DFT results

Formula  Symmetry  Method  Result
Ba2In5Ga3  P-4m2  PBEsol  atomic volume 26 Å³/atom
CaF2-type cobalt disilicide  -  r2SCAN+rVV10  N(E) within ~0.4 eV of E_F 0.349 states/eV per atom